Simulation summary

Within r²SCAN, AgAl5Ti2 (space group Amm2) is found to have an average nearest-neighbor distance around Al (CN = 12) of 2.817 Å.